Task: estimate the DFT (r2SCAN) result for Ca on Zr's site next to N on O's site in monoclinic ZrO2 (P21/c) (charge +3, on the O site with 3 Zr at 2.05 to 2.16 Å) (remark: such values missed their lab check, which had only other elements).
Answer: Zr 3d initial-state CLS (binding-energy scale, perfect-crystal reference) of one atom at a distance of 2.5 Å from the defect centre 0.59 eV, Zr 3d initial-state CLS (binding-energy scale, perfect-crystal reference) of one atom at a distance of 3.0 Å from the defect centre 0.47 eV and Zr 3d initial-state CLS (binding-energy scale, perfect-crystal reference) of one atom at a distance of 3.5 Å from the defect centre 0.81 eV